Compound, Space group, System, Method, Calculated band gap [eV]
TiMnIrZn intermetallic, -, "film with its surfaces parallel to the (110) planes, around 8 angstroms thick, outermost titanium swapped out for tantalum", HSE, 0.00
WRh3Al2 intermetallic, P4/mmm, "(101) face, 11.0 Å thick film", HSEsol, 0.00